Calculated properties

At the r2SCAN+SOC level, the (101) surface of CaLa4N4 in I4/m (8.9 Å film) (remark: doubtful: it includes the strain energy of another functional's geometry) shows a surface energy of 0.67 J/m2.
At the vdW-DF2 level, neutral C in an interstitial position in LuFe<sub>4</sub>Al<sub>8</sub> in #139 (cell size N<sub>atoms</sub> = 26) shows a density of states within about 0.4 eV of the Fermi level of 0.558 states/eV per atom, a spin polarisation near the Fermi level of -16.76 %, a net spin moment of the cell of 7.815 μB and a largest spin moment on one atom of 1.202 μB.
At the HSE06 hybrid DFT level, Nb on the In site in Bi2Te3-type In<sub>2</sub>Te<sub>3</sub> in #166 (1/14 substitution) shows a density of states within about 0.4 eV of the Fermi level of 0.173 states/eV per atom.
According to rev-vdW-DF2, a (11-20) thin film of SrAlSiH (approx. thickness 8 Å, Br instead of the outermost H) has an electron affinity of 3.85 eV.
At the r2SCAN+rVV10 level, NbOBrI<sub>2</sub> in #5 shows a formation energy of -1.55 eV/atom.
At the r2SCAN meta-GGA level, a neutral H monovacancy in Cs<sub>3</sub>H<sub>2</sub>F in #164 (cell size N<sub>atoms</sub> = 24) shows a theoretical widest gap near the Fermi level of 2.313 eV and a theoretical gap between filled and empty levels of 0.736 eV.
At the r2SCAN meta-GGA level, a neutral Al vacancy (site 1 of 2) in Co4GaAl3 in Pmmm (32-atom cell) shows a density of states within about 0.4 eV of the Fermi level of 0.325 states/eV per atom.
At the r2SCAN meta-GGA level, Au on the Ag site (site 1 of 5) in Ag<sub>12</sub>AlSn<sub>3</sub> in #123 (doped with 8.33% gold) (remark: doubtful: the k-mesh, or the interpolation on it, may be too coarse) shows a lattice constant a of 4.159 Å and a lattice constant c of 16.90 Å.
At the r2SCAN meta-GGA level, Ce on the Mo site (site 1 of 2) in MoN in #194 (1/16 substitution) shows a density of states within about 0.4 eV of the Fermi level of 0.388 states/eV per atom.
At the HSE06 hybrid DFT level, a neutral C-on-N antisite defect in CsNiC<sub>2</sub>N<sub>2</sub>Br in #139 (cell size N<sub>atoms</sub> = 28) shows a theoretical gap between filled and empty levels of 1.420 eV, a net spin moment of the cell of 3 μB and a largest spin moment on one atom of 1.714 μB.
According to r2SCAN+SOC, the (101) surface of V8Mo in I4/mmm (11.3 Å film) has a work function of 3.88 eV.
According to r2SCAN meta-GGA, Sb on the In site in Ni3Sn-type Ni<sub>3</sub>In (1/6 substitution) has a substitution energy of -0.28 eV.
At the BLYP level, a neutral Ta monovacancy in TaCuGe<sub>2</sub> in #129 (cell size N<sub>atoms</sub> = 32) shows a density of states within about 0.4 eV of the Fermi level of 0.274 states/eV per atom.
According to HISS, Ti<sub>5</sub>Zn<sub>4</sub>Al in #123 (remark: doubtful) has a magnetic moment of 0.50 μB/atom.
At the r2SCAN meta-GGA level, the Co_Ni defect in BaNiO3 in P6_3mc (1/6 substitution) (remark: doubtful) shows a net spin moment of the cell of 1 μB and a largest spin moment on one atom of 0.902 μB.
At the r2SCAN meta-GGA level, Au3In4 in I-43d shows a lattice constant a of 8.467 Å.
At the r2SCAN+rVV10 level, Ir substituting for Sn in Sr2SnO4 in Cmce (1 in 4) shows a net spin moment of the cell of 1 μB and a largest spin moment on one atom of 0.543 μB.
At the r2SCAN meta-GGA level, Ru<sub>2</sub>CoAl<sub>3</sub> in #69 shows a lattice constant a of 5.857 Å, a lattice constant b of 5.858 Å and a lattice constant c of 17.71 Å.
According to r2SCAN+D3(BJ)-ATM, CuP4 in P21/c has a density of states within about 0.2 eV of the Fermi level of 0.325 states/eV per atom.
According to r2SCAN meta-GGA, a Pd<sub>7</sub>Cu<sub>5</sub>(100) slab in #12 (film 7.2 angstroms in thickness) (remark: doubtful: the cells may differ in a second way, such as a distortion that only some of them made, so their differences needn't come from the stated change) has a surface energy of 1.70 J/m2.
According to DFT-LDA, Nb<sub>4</sub>NiPdS<sub>8</sub> in #2 has a density of states within about 0.4 eV of the Fermi level of 0.611 states/eV per atom.
At the HISS level, a NaIrS<sub>2</sub>(11-20) slab in #164 (film 7.3 angstroms in thickness) shows an electron affinity of 3.67 eV.
According to DFT (PBEsol), a (100) thin film of Ag<sub>5</sub>Al<sub>3</sub> (~9 Å slab cut parallel to the {103} planes of the tetragonal parent structure) has a lattice constant a of 2.958 Å, a lattice constant b of 9.433 Å, a mean distance to the nearest neighbour of 2.672 Å and a height between the outermost atoms of 8.568 Å.
According to OFR2, Ta on the Nb site (site 1 of 2) in a sheet of Nb<sub>2</sub>Se<sub>3</sub> (1/14 substitution) has a density of states within about 0.4 eV of the Fermi level of 0.405 states/eV per atom.